Computed values

formula, case, method, remark, result
amorphous gallium zinc oxide with an atomic Ga:Zn ratio of 1:1, "O atom (bonded to 2 Ga and 2 Zn; 3.56 Å from the defect) at an O vacancy holding two H (charge +2; as one H on metal and a hydroxyl; the missing O was bonded to 2 Ga and 1 Zn; nearest metals Ga at 1.7 Å, Ga at 1.9 Å, Zn at 2.3 Å, Zn at 2.7 Å and Ga at 3.4 Å)", DFT (r2SCAN), such values missed their lab check; a learned potential made the glass, electric quadrupole coupling constant C_Q of the O-17 nucleus 2.02 MHz; quadrupolar asymmetry 0.54
amorphous indium zinc oxide with an atomic In:Zn ratio of 2:1, "O atom (bonded to 3 In; 3.03 Å from the defect) at an O vacancy (charge +2; the missing O was bonded to 2 In and 1 Zn; nearest metals In at 2.1 Å, Zn at 2.4 Å, In at 3.0 Å, Zn at 3.0 Å and In at 3.2 Å)", HSE06 on r2SCAN geometries, such values missed their lab check; a learned potential made the glass; includes a lasting rearrangement of the glass, electric quadrupole coupling constant C_Q of the O-17 nucleus 4.82 MHz